Within PET-MAD-S 1.6 (machine-learned potential), La2Rh3Zn in R-3m is found to have a wavenumber of the lowest-lying optical phonon at the Brillouin zone centre (negative if imaginary) of 64.68 cm⁻¹. TaRu2Al5 in I4/mmm was studied in MACE-MPA-0 (machine-learned potential), where its wavenumber of the lowest-lying optical phonon at the Brillouin zone centre (negative if imaginary) equals 102.9 cm⁻¹. C12H14N4O6Zn in P-1 (at 0.5 GPa) was studied in r2SCAN+D3(BJ), where its wavenumber of the lowest-lying optical phonon at the Brillouin zone centre (negative if imaginary) equals 37.18 cm⁻¹. Within PBEsol, CuZn5Ga4 in R-3m is found to have a wavenumber of the lowest-lying optical phonon at the Brillouin zone centre (negative if imaginary) of 21.96 cm⁻¹. Within r2SCAN+rVV10, C14H24N2NiO15P4 in C2/c (at 1 GPa) is found to have a wavenumber of the lowest-lying optical phonon at the Brillouin zone centre (negative if imaginary) of 49.27 cm⁻¹. BaAgGa2 in Cmcm was studied in PBEsol, where its wavenumber of the lowest-lying optical phonon at the Brillouin zone centre (negative if imaginary) equals 55.00 cm⁻¹. Within Stillinger-Weber (force field), Cd2Zn4SSe5 in Cm is found to have a wavenumber of the lowest-lying optical phonon at the Brillouin zone centre (negative if imaginary) of 69.04 cm⁻¹. Within SevenNet-l3i5 (machine-learned potential), Mg2YBiO6 in R3 is found to have a wavenumber of the lowest-lying optical phonon at the Brillouin zone centre (negative if imaginary) of 154.4 cm⁻¹. Within PET-MAD-S 1.6 (machine-learned potential), Cu4Al3 in C2/m (remark: doubtful: it relaxed to a cell whose proportions differ from the given one's by over 8%) is found to have a wavenumber of the lowest-lying optical phonon at the Brillouin zone centre (negative if imaginary) of 101.7 cm⁻¹. Ba6NiZn in P-31c was studied in PET-OMat-S (machine-learned potential), where its wavenumber of the lowest-lying optical phonon at the Brillouin zone centre (negative if imaginary) equals 20.88 cm⁻¹. Rh2Cu7 in Fmmm was studied in r2SCAN, where its wavenumber of the lowest-lying optical phonon at the Brillouin zone centre (negative if imaginary) equals 123.8 cm⁻¹. MgAuZn2Ge in I4mm was studied in r2SCAN, where its wavenumber of the lowest-lying optical phonon at the Brillouin zone centre (negative if imaginary) equals 70.66 cm⁻¹. InScZnO4 in R3m was studied in MACE-MPA-0+D3(BJ) (machine-learned potential), where its wavenumber of the lowest-lying optical phonon at the Brillouin zone centre (negative if imaginary) equals 76.86 cm⁻¹. Within vdW-DF2, C28H14Cl2N4 in P-1 (+2.25% biaxial strain in the (001) plane) is found to have a wavenumber of the lowest-lying optical phonon at the Brillouin zone centre (negative if imaginary) of 46.51 cm⁻¹. CoTi2Si2 in C2/m was studied in PET-OMat-S (machine-learned potential), where its wavenumber of the lowest-lying optical phonon at the Brillouin zone centre (negative if imaginary) equals 142.0 cm⁻¹. Within PBEsol, delafossite CuInO2 (-1.5% uniaxial strain along [1-100]) is found to have a wavenumber of the lowest-lying optical phonon at the Brillouin zone centre (negative if imaginary) of 121.6 cm⁻¹.